Calculations on NaHgF3 in R3c, rhombohedral with PBEsol (remark: doubtful) yield a hole mass (harmonic mean over directions) of 2.333 m_e.
Measurements on undoped MgSiO3 (enstatite, Pbca) find a band gap of 8.8 eV (300 K, normal-incidence specular reflectance). With LDA, we obtain for F(O) (site 1 of 4) in magnesium metasilicate in Imm2, orthorhombic (site fraction 1/18) a computed widest gap near the Fermi level of 4.221 eV and a computed gap between filled and empty levels of 0.000 eV.
With HISS, we obtain for a sheet of In3Ga3SeTe5 in Cm (2 layers) (remark: doubtful) an ionization energy of 5.58 eV.
With r²SCAN+SOC, we obtain for Ta4SnC2As in P-6m2, hexagonal a density of states within about 0.4 eV of the Fermi level of 0.368 states/eV per atom.
With PBEsol, we obtain for K(Sr) in SrCa2YPt in P2/m, monoclinic (site fraction 1/6) a substitution energy of 0.44 eV.
With r2SCAN, we obtain for RhAuCu2 in P4/mmm an energy of formation of 0.04 eV/atom.
Calculations on a (100) slab of Ti3Sn in I4/mmm, tetragonal (8.0 Å thick layer) with LDA yield a work function of 4.09 eV.
Calculations on As(Cd) in rock-salt cadmium(II) selenide (site fraction 1/16) with MACE-MPA-0 (machine-learned potential) yield a substitution energy of 0.89 eV.
With r2SCAN, we obtain for a neutral V-on-Ir antisite in V6IrGa in Pm-3 (32-atom cell, from the pure elements) a defect formation energy of 2.05 eV.
With PET-OMat-S (machine-learned potential), we obtain for V(Mg)^0 in MgCo in Fd-3m, cubic (24-atom host supercell, Co-rich regime) a defect formation energy of 1.67 eV.
Calculations on a (100) slab of ThCrS3 in Pnma, orthorhombic (3.5 Å thick layer) with r2SCAN (remark: not the ground state) yield a net moment of 0.80 μB/atom.
With DD-r²SCANH, we obtain for ordered Mg0.4Cd0.6S0.8Te0.2 in I-4m2, tetragonal a computed widest gap near the Fermi level of 2.416 eV and a computed gap between filled and empty levels of 2.416 eV.
With r2SCAN, we obtain for Sn(Al) (site 1 of 3) in ordered Mg0.5Zn1.5LaAl2 in C222, orthorhombic (site fraction 1/12) a density of states within about 0.4 eV of the Fermi level of 0.309 states/eV per atom.
Calculations on Ge(Pd)^0 (10-fold site) in Ca2Pd6Ge3 in P31m, trigonal (33 atoms per supercell, pure elements as reference) with PBEsol yield a defect formation energy of 0.10 eV.
Calculations on Sr(i)^0 in distrontium divanadate in P-1, triclinic (periodic cell with 44 atoms) with HSE06 yield a largest shift of a host atom of 0.704 Å.
With r2SCAN, we obtain for Fe2CoAl4 in I4/mmm, tetragonal (remark: doubtful: the average over energy may be far from the value at the Fermi level itself, and can even change the other way) a density of states within about 0.4 eV of the Fermi level of 0.694 states/eV per atom.